Simulation summary

1. hexagonal ZnO [P6₃mc, #186], I2-type BSF on (0001), p = 2×10²⁰ cm⁻³: r2SCAN meta-GGA (remark: not checked against measurements) fault energy per unit area 67.8 mJ/m²
2. hexagonal VSi₂ [P6₂22, #180], stacking fault in the (0001) plane, fault vector 1/6[21̄1̄0]: r2SCAN meta-GGA (remark: this method missed its lab check) fault energy per unit area 341 mJ/m²
3. intrinsic-type stacking fault lying on (111) in substitutionally disordered ZB-Zn₀.₇₅Cd₀.₂₅Se, in the absence of segregation: PBEsol on r²SCAN geometries (remark: the same calculation in r2SCAN missed its lab check) stacking fault energy 13.3 mJ/m²
4. tetragonal CuAu [P4/mmm, #123], (111) superlattice intrinsic stacking fault, R = 1/6[112̄], after in-plane sliding away from the ideal structure: RPBE on r²SCAN geometries (remark: the same calculation in r2SCAN missed its lab check) fault energy per unit area 7.5 mJ/m²
5. the I2 stacking fault on (0001) in a random hcp Ti0.917Al0.083 alloy, without segregation: r2SCAN meta-GGA (remark: this method missed its lab check; a lower, probably false magnetic state was set aside; this method probably overstates the magnetism) stacking fault energy 215 mJ/m²
6. cubic AlSb [F4̄3m, #216], coherent (111) twin boundary, twin of rotation type, equibiaxial in-plane tensile strain of 2%: PBEsol on r²SCAN geometries (remark: not checked against measurements) fault energy per unit area 14.6 mJ/m²
7. cubic Pt [Fm3̄m, #225], coherent (111) twin boundary: PBEsol on r²SCAN geometries (remark: not checked against measurements) fault energy per unit area 155 mJ/m²
8. intrinsic-type stacking fault lying on (111) in substitutionally disordered ZB-Ga₀.₇₅Al₀.₂₅As, in the absence of segregation: HSE06 on r²SCAN geometries (remark: the same calculation in r2SCAN missed its lab check) stacking fault energy 37.8 mJ/m²